DFT results

GaP [I4mm, no. 107] / r²SCAN / resistivity times mean free path, ρλ (in the basal plane): 8.911 10⁻¹⁶ Ω m² / resistivity times mean free path, ρλ (along c): 25.66 10⁻¹⁶ Ω m²
AsIn3P2 [P-3m1, no. 164] / PBEsol / resistivity times mean free path, ρλ (in the basal plane): 10.88 10⁻¹⁶ Ω m² / resistivity times mean free path, ρλ (along c): 10.46 10⁻¹⁶ Ω m² / Poisson's ratio (Hill average): 0.301 / longitudinal speed of sound in a polycrystal: 4.508 km/s / transverse speed of sound in a polycrystal: 2.407 km/s / elastic Debye temperature: 289.8 K
Cu2InRh [I-4m2, no. 119], lattice fixed to that of RhZn2In / r²SCAN / resistivity times mean free path, ρλ (in the basal plane): 12.70 10⁻¹⁶ Ω m² / resistivity times mean free path, ρλ (along c): 7.629 10⁻¹⁶ Ω m²
CGeV2 [R3m, no. 160] / r²SCAN / resistivity times mean free path, ρλ (in the basal plane): 11.52 10⁻¹⁶ Ω m² / resistivity times mean free path, ρλ (along c): 15.96 10⁻¹⁶ Ω m²
Ca2SrZn [P4/mmm, no. 123] / r²SCAN / resistivity times mean free path, ρλ (in the basal plane): 18.38 10⁻¹⁶ Ω m² / resistivity times mean free path, ρλ (along c): 16.93 10⁻¹⁶ Ω m²
RuTa2Ti2 [I4/mmm, no. 139] / PBEsol / resistivity times mean free path, ρλ (in the basal plane): 5.402 10⁻¹⁶ Ω m² / resistivity times mean free path, ρλ (along c): 23.10 10⁻¹⁶ Ω m² / Poisson's ratio (Hill average): 0.323 / longitudinal speed of sound in a polycrystal: 4.959 km/s / transverse speed of sound in a polycrystal: 2.538 km/s / elastic Debye temperature: 334.6 K
AgHfZnZr [P4mm, no. 99], lattice fixed to that of HfZrAuAg / PBEsol / resistivity times mean free path, ρλ (in the basal plane): 14.84 10⁻¹⁶ Ω m² / resistivity times mean free path, ρλ (along c): 53.48 10⁻¹⁶ Ω m²
ordered W0.5Mo0.5Rh [P4/mmm, no. 123] / r²SCAN / resistivity times mean free path, ρλ (in the basal plane): 7.074 10⁻¹⁶ Ω m² / resistivity times mean free path, ρλ (along c): 9.099 10⁻¹⁶ Ω m²
AlBaCaPt [R3m, no. 160] / AM05 / resistivity times mean free path, ρλ (in the basal plane): 14.48 10⁻¹⁶ Ω m² / resistivity times mean free path, ρλ (along c): 26.96 10⁻¹⁶ Ω m²
RuB [P63/mmc] / PBEsol / resistivity times mean free path, ρλ (in the basal plane): 8.026 10⁻¹⁶ Ω m² / resistivity times mean free path, ρλ (along c): 44.36 10⁻¹⁶ Ω m² / energy relative to the P-6m2 structure: 76.75 meV/atom
PdRh [P3m1, no. 156] / r²SCAN / resistivity times mean free path, ρλ (in the basal plane): 5.214 10⁻¹⁶ Ω m² / resistivity times mean free path, ρλ (along c): 9.599 10⁻¹⁶ Ω m²
NRhTi2 [R-3m, no. 166] / PBEsol / resistivity times mean free path, ρλ (in the basal plane): 6.754 10⁻¹⁶ Ω m² / resistivity times mean free path, ρλ (along c): 18.51 10⁻¹⁶ Ω m²